Crystal, Space group, System, Method, Remark, "Near-Fermi-level density of states (DOS, window half-width ≈ 0.4 eV) [states/eV per atom]", Spin polarisation of the electronic states near the Fermi level [%], Total spin magnetic moment of the cell [μ_B], Maximum local spin moment [μ_B]
Ta3MnSe8, "Imm2, no. 44", "Se-site Bi (BiSe) (site 4 of 4), 1-in-16 replacement", rVV10, not the ground state, 0.544, -19.01, 3.436, 2.106